Computed values

| Compound | Symmetry | Case | Theory | ⁶⁹Ga quadrupole coupling constant [MHz] | EFG asymmetry parameter η | ∫(ρ↑ − ρ↓) dV over the atom's Voronoi cell [electrons] | Atomic s spin population ρs (PAW sphere) [electrons] | l = 1 component of the spin population in the atom's PAW sphere [electrons] | d contribution to the site's PAW-sphere spin magnetisation [electrons] |
|---|---|---|---|---|---|---|---|---|---|
| wurtzite GaN | P63mc | B on Ga's site next to Li on Ga's site, charge -1, spin 1/2, about C1 symmetry, nucleus: Ga with 4 N at 1.93 to 2.00 Å, 4.38 Å from the atom with the most spin | HSE06 | 9.32 | 0.68 | 0.011 | 0.002 | 0.010 | 0.002 |